Calculated properties

Within DFT (PBE), the (110) surface of L10 AuCu (space group P4/mmm) (8.1 Å film) is found to have a work function φ of 4.91 eV.